Compound  Method  Remark  Result
interface between PdTe$_2$ and ZnO (10$\bar{1}$0)  r2SCAN  -  interfacial energy 1.18 J/m^2
a-Al$_{0.5}$B$_{0.5}$O$_{0.33}$N$_{0.78}$–Si interface  r2SCAN  a learned potential made the glass; this method failed its lab check  insulator density 2.506 g/cm³; optical permittivity of the dielectric 3.417
film of P4/nmm PrOCl (001) on I4/mmm Bi$_2$O$_2$Se (103)  r2SCAN+rVV10  -  W$_{sep}$ 0.50 J/m^2; minimum interfacial distance 2.92 Å; dipole-induced potential shift at the interface 0.50 eV
Pa$\bar{3}$ RuSe$_2$ (100)/Fm$\bar{3}$m MgO (100) junction  r2SCAN+rVV10 with HSE06 band edges  -  VBO (RuSe$_2$ − MgO) 0.73 eV; CBO (RuSe$_2$ − MgO) -4.74 eV